* gaseous NiH2⁺, doublet, rearranged, cation of: nickel dihydride: ωB97X-D3(BJ) d_min(Ni–H) 1.798 Å, θ(H–Ni–H) 25 degrees